Crystal	System	Method	Remark	Arrhenius activation energy of the surface reaction starting from the adsorbed state at 250 °C [eV]	log10 of the surface reaction rate constant relative to the adsorbed state, k in s⁻¹, T = 250 °C	log10 of the reverse rate constant in s⁻¹ at 250 °C	log10 of the reaction probability per surface collision at 250 °C
α-cristobalite SiO2(101) with 4.9 single silanols per nm²	reaction O-H* + SiMe3(NMe2) → O-SiMe3* + HNMe2 (SiMe3(NMe2) = (dimethylamino)trimethylsilane), 1.63 nm² cell, gas at 10 Pa	transition-state theory on ωB97M-V//r²SCAN+rVV10	r2SCAN+rVV10 missed its lab check on sticking probabilities	0.59	5.7	3.2	-3.8
a-TiO2 with an OH site density of 4.1 sites/nm²	reaction C2H3O2* + H2 → AcOH + H* at a full inhibitor layer of acetic acid (bound by AcOH + OH* → C2H3O2* + H2O; 4.1 per nm²), 1.46 nm² supercell, gas pressure 10 Pa	transition-state theory on rev-vdW-DF2//r²SCAN+rVV10	r2SCAN+rVV10 missed its lab check on layers' densities and losses; a higher saddle may lie on the way; one patch of a glass that a learned potential made	1.62	-4.2	10.5	-18.9